## free-standing Hf₀.₅Zr₀.₅O₂ slab (parent phase: monoclinic P21/c, orientation: (1̄11), cation layers: 6), Hf and Zr in alternate planes, bare, doped with 2 Nd for Hf and 1 O vacancy per 44 Å² cell, dopants in the outermost cation layer
PBEsol on r2SCAN+rVV10 geometries results
remark: the same calculation in r2SCAN+rVV10 missed its lab check
segregation energy from the film's middle (negative if favorable): -1.257 eV per Nd

## free-standing rutile (P42/mnm) TiO₂(110) slab with 6 cation layers, 2×1 cell, bare, doped with 2 Nd for Ti and 1 O vacancy per 38 Å² cell, dopants in the second cation layer
r2SCAN on r2SCAN+rVV10 geometries results
remark: the same calculation in r2SCAN+rVV10 missed its lab check
segregation energy from the film's middle (negative if favorable): -0.002 eV per Nd